Computed values

compound  system  functional  remark  Bader charge on C in the ground state [e]  Bader charge of C with the core hole (hole charge included) [e]  Bader electrons gained by the adsorbate upon core-hole creation (overestimates the charge transfer)  spread of initial-state C 1s binding-energy shifts over like sites (maximum minus minimum) [eV]
amorphous HfO2 with 6.7 F per nm²  C atom (bonded to 3 H and N; one of 8 alike) of intact adsorbed Hf(NMe2)4, coverage 0.84 per nm²  r2SCAN on r2SCAN+rVV10 geometries  one small patch, and a learned potential made the glass; the surface is metastable, as it has a lower form  0.41  -0.73  0.11  0.57